a single Pt adatom at an A step (with a square microfacet) of Rh(111) by transition-state theory on PBEsol (remark: the same calculation in r2SCAN+rVV10 missed its lab check on barriers) → single-path hop rate of a step-attached adatom along the step foot at 25 °C 3.3 s⁻¹, single-path hop rate of a step-attached adatom along the step foot at 100 °C 850 s⁻¹, single-path hop rate of a step-attached adatom along the step foot at 250 °C 470000 s⁻¹, single-path hop rate of a step-attached adatom along the step foot at 400 °C 1.6e+07 s⁻¹
isolated Co adatom at the A step of stepped Mg(0001) (square microfacet) by transition-state theory on r²SCAN+rVV10 (remark: this method missed its lab check on barriers; the adatom is metastable, as it's lower once it enters or rearranges the surface) → single-path hop rate of a step-attached adatom along the step foot at 25 °C 1300 s⁻¹, single-path hop rate of a step-attached adatom along the step foot at 100 °C 100000 s⁻¹, single-path hop rate of a step-attached adatom along the step foot at 250 °C 1.5e+07 s⁻¹, single-path hop rate of a step-attached adatom along the step foot at 400 °C 2.4e+08 s⁻¹